First-principles data

With ωB97M-V/SMD//B3LYP-D4, we obtain for the intermediate in the aqueous cleavage of the B-O bond of B(OH)F-OSi(OH)3 (a cluster model of borosilicate glass) by HO2⁻ (keeping its O-O bond) (3 further explicit waters, etchant at 1 mol/L, associative path; at this point: adduct) a bond order (Wiberg) of the B–O linkage to the departing fragment of 0.80, a q_IAO(central B) of 0.94 e and an IAO atomic charge on the departing O atom of -0.91 e.